Computed values

an independent-particle absorption spectrum (r2SCAN+rVV10, shifted to HSE06's gap) predicts that NaIBr₂ (R3̄m) has an ion-clamped dielectric constant within the independent-particle approximation (IPA) of 4.04, a polarization-dependent absorption edge shift of 0.40 eV and a calculated absorption onset offset E_onset − E_g of 0.65 eV. r²SCAN gives CsTaF₆ (cesium hexafluorotantalate(V)) (Cmmm) a magnetic moment per atom of 0.00 μB per atom. r²SCAN gives the Th-Au-Al compound ThAu₂Al₂ (I4/mmm) a solar absorptance of a flat surface of 42 %, a plasmonic quality factor −ε_1/ε_2 at 633 nm of 0.16, a reflectance R at λ = 633 nm of 56 %, a T_vis (daylight, 10 nm thick film) of 26 %, a reflectance difference between polarizations at 633 nm of 3 points and an intermediate principal plasma energy normalized to the largest of 1. r2SCAN+rVV10 gives LiGaSnSe4 (I-4) a magnetic moment per atom of 0.00 μB per atom. r²SCAN gives paraelectric antimony sulfide iodide an electron density-of-states effective mass of 1.26 m_0, an electron effective mass in the lightest direction of 0.23 m_0, a heaviest principal electron mass of 1.83 m_0, an energy of the next band above the CBM at the same k-point, relative to the CBM of 0.07 eV, a valence-band DOS effective mass of 4.84 m_0 and an effective hole mass m_h* along the direction of smallest mass of 0.63 m_0. r²SCAN gives Li₂SnGeF₆ (R3m) a ρ_calc of 3.92 g/cm³ and an E_coh of 4.20 eV/atom. r2SCAN+rVV10 predicts that KH2Br3 (C2/c) has a ρ_calc of 3.13 g/cm³, a signed distance to the hull of all other phases (positive above) of 29 meV atom⁻¹ and an E_coh of 2.50 eV/atom. r²SCAN gives SrCaTi2O6 (Ama2) a magnetic moment per atom of 0.00 μB per atom.